Crystal, Case, Method, Remark, Result
the gas-phase ligand exchange GeCl4 + In(CH3)3 → GeCl3CH3 + In(CH3)2Cl, -, r2SCAN-D4//ωB97X-D3(BJ), not checked against measurements, enthalpy barrier at 298 K with respect to the free reactants on the singlet potential energy surface 56.7 kJ mol⁻¹
homogeneous gas-phase protolytic reaction between RhF6 and CH3CH2OH producing Rh(CH3CH2O)F5 and HF, -, PBE0-D3(BJ)//ωB97X-D3(BJ), the same calculation in ωB97M-V missed its lab check on activation energies, quartet-path enthalpy barrier at 298 K measured from the separated reactants -29.1 kJ mol⁻¹
homogeneous gas-phase protolytic reaction between Zr(OH)F3 and H2O producing Zr(OH)2F2 and HF, -, ωB97M-V//ωB97X-D3(BJ), this method missed its lab check on activation energies; the saddle lies below the separated products, enthalpy barrier at 298 K with respect to the free reactants on the singlet potential energy surface 7.0 kJ mol⁻¹
the gas-phase protolysis AlH(CH3)2 + (CH3)3CNH2 → AlH((CH3)3CNH)(CH3) + CH4, -, PW6B95-D3(BJ)//ωB97X-D3(BJ), the same calculation in ωB97M-V missed its lab check on activation energies, enthalpy barrier at 298 K with respect to the free reactants on the singlet potential energy surface 10.2 kJ mol⁻¹
vapor-phase protolysis MoO2I2 + (CH3)2NNH2 -> MoO2(CH3N(CH3)NH)I + HI, -, PW6B95-D3(BJ)//ωB97X-D3(BJ), the same calculation in ωB97M-V missed its lab check on activation energies, enthalpy barrier at 298 K with respect to the free reactants on the singlet potential energy surface 8.6 kJ mol⁻¹
gas-phase ligand-exchange reaction Zr(N(CH3)2)4 + Si2H6 → ZrH(N(CH3)2)3 + CH3N(CH3)SiH2SiH3, -, PBE0-D3(BJ)//ωB97X-D3(BJ), not checked against measurements; the saddle lies below the separated products, enthalpy barrier at 298 K with respect to the free reactants on the singlet potential energy surface 8.5 kJ mol⁻¹
the gas-phase reaction MoH2Cp2 + Si(OOH)(OSiH3)3 → MoH(OOSi(OSiH3)3)Cp2 + H2, second reactant: a molecular model of a hydroperoxide; surface modeled: silica, PW6B95-D3(BJ)//ωB97X-D3(BJ), "not checked against measurements; another of the model's groups binds in the highest saddle, which may lie too low", enthalpy barrier at 298 K with respect to the free reactants on the singlet potential energy surface 111.2 kJ mol⁻¹
gas-phase protolytic ligand exchange between Al(CH3)2Cl and (CH3)2NNH2 forming Al(CH3N(CH3)NH)(CH3)Cl and CH4, -, CCSD(T)//ωB97X-D3(BJ), the same calculation in ωB97M-V missed its lab check on activation energies, enthalpy barrier at 298 K with respect to the free reactants on the singlet potential energy surface 10.9 kJ mol⁻¹
vapor-phase ligand metathesis of AlH(CH3)2 with SiF4 giving AlH(CH3)F and SiF3CH3, -, ωB97M-V//ωB97X-D3(BJ), not checked against measurements, enthalpy barrier at 298 K with respect to the free reactants on the singlet potential energy surface 26.5 kJ mol⁻¹
the gas-phase abstraction Rh(EtCp)(cod) + CH3 → Rh(cyclo[CH2CH2CHCHCH2CHCHCH])(EtCp) + CH4, "cod: 1,5-cyclooctadiene", ωB97M-V//ωB97X-D3(BJ), this method missed its lab check on activation energies, activation enthalpy at 298 K relative to the separated reactants on the doublet surface 34.4 kJ mol⁻¹
vapor-phase ligand metathesis of RuOF4 with TiCl4 giving RuOClF3 and TiCl3F, -, PBE0-D3(BJ)//ωB97X-D3(BJ), not checked against measurements, enthalpy barrier at 298 K with respect to the free reactants on the singlet potential energy surface 15.6 kJ mol⁻¹
abstraction reaction CuCl(g) + GeH3(g) → Cu(g) + GeH3Cl(g), -, PBE0-D3(BJ)//ωB97X-D3(BJ), the same calculation in ωB97M-V missed its lab check on activation energies, activation enthalpy at 298 K relative to the separated reactants on the doublet surface -50.2 kJ mol⁻¹
gas-phase protolysis WH2Cp2 + CH3CH(CH3)OH → WH(CH3CH(CH3)O)Cp2 + H2, -, PW6B95-D3(BJ)//ωB97X-D3(BJ), the same calculation in ωB97M-V missed its lab check on activation energies, enthalpy barrier at 298 K with respect to the free reactants on the singlet potential energy surface 223.9 kJ mol⁻¹
the gas-phase protolysis MoOCl3F + HF → MoOCl2F2 + HCl, -, PBE0-D3(BJ)//ωB97X-D3(BJ), the same calculation in ωB97M-V missed its lab check on activation energies, enthalpy barrier at 298 K with respect to the free reactants on the singlet potential energy surface 24.7 kJ mol⁻¹
gas-phase protolysis Pt(CH3)(NH2)(cod) + NH3 → Pt(NH2)2(cod) + CH4, "cod: 1,5-cyclooctadiene", ωB97M-V//ωB97X-D3(BJ), this method missed its lab check on activation energies, enthalpy barrier at 298 K with respect to the free reactants on the singlet potential energy surface 189.5 kJ mol⁻¹
vapor-phase ligand metathesis of Sn(CH3)4 with Si2H6 giving SnH(CH3)3 and CH3SiH2SiH3, -, r2SCAN-D4//ωB97X-D3(BJ), not checked against measurements, enthalpy barrier at 298 K with respect to the free reactants on the singlet potential energy surface 228.9 kJ mol⁻¹